DFT results

Calculations on a Hf atom (in C7H11HfN; bonded to N and 5 C, and to 3 O of the surface) of the adsorbed product of the step O-H* + O-Hf(C5H5)(NMe2)2* → (O)2Hf(C5H5)(NMe2)* + HNMe2 (earlier: HfCp(NMe2)3 binds at O-H and loses NMe2 as HNMe2) on hydroxylated monoclinic HfO2(001), with 7.6 bridging OH per nm² (coverage 0.95 per nm²) with r2SCAN ΔSCF on r2SCAN+rVV10 geometries (remark: its lab check passed, but had no case like this; the product may have lower forms; less sure for a transition metal in a compound) yield a XPS chemical shift of Hf 4f7/2 from the substrate component of -0.02 eV, an initial-state contribution to the substrate-referenced hafnium 4f7/2 binding-energy shift of -0.04 eV and a Hf 4f7/2 core-level shift from the substrate line (final-state part only) of 0.02 eV.